Computed values

Compound & Space group & Case & Method & Remark & Result \\
\hline
trigonal TiNbCN & P3̄m1 & - & PBEsol & - & lowest zone-centre optic mode frequency (negative when imaginary) 115.8 cm^-1; ab-plane electron-phonon resistivity at 300 K 46.74 micro-ohm cm; c-axis resistivity due to electron-phonon scattering at 300 K 61.64 micro-ohm cm; dimensionless electron–phonon coupling λel-ph 0.377; electronic mean free path ℓ at 300 K 4.998 nm \\
calcite CaCO₃ & - & - & LDA & - & computed smallest valence-to-conduction band gap at the same k-point 5.103 eV \\
tetragonal Mg₂Os₂P & P4/mbm & - & HSEsol & - & near-Fermi-level density of states (DOS, window half-width ≈ 0.2 eV) 0.154 states/eV per atom \\
cubic ordered Hf₀.₇₅Ti₀.₂₅O₂ & P4̄3m & - & PBEsol & - & E_f -3.43 eV atom⁻¹ \\
Cd2HgZn3S6 & P3m1 & +2% biaxial strain in the (10-10) plane, other dimensions held & PBEsol & doubtful & static k value 11.8 \\
trigonal LuHfSbO₆ & P312 & - & SevenNet-0+D3(BJ) (machine-learned potential) & - & elastic stiffness c44 82.24 GPa; isotropic Poisson ratio (VRH) 0.295; polycrystalline longitudinal sound velocity 5.445 km/s; aggregate shear-wave velocity VS 2.935 km/s; θD from the mean sound velocity 417.3 K \\
cubic Ca₆ZrSe₈ & Fm3̄m & ε_biax = -2.25% in the (001) plane & LDA & - & computed smallest valence-to-conduction band gap at the same k-point 1.470 eV \\
Ba4B2O6BrCl & P3m1 & - & PBEsol & - & direction-averaged hole mass mh (harmonic mean) 1.627 m₀; polycrystalline shear modulus in the Voigt-Reuss-Hill approximation 21.67 GPa; modulus of elasticity (Hill average) 56.81 GPa; maximum zone-centre vibrational frequency of the computational cell 1204 cm^-1; E_mix (ref. Ba₂BO₃Br and Ba₂BO₃Cl, both P3̄m1) 1.891 meV/atom; isotropic Poisson ratio (VRH) 0.311 \\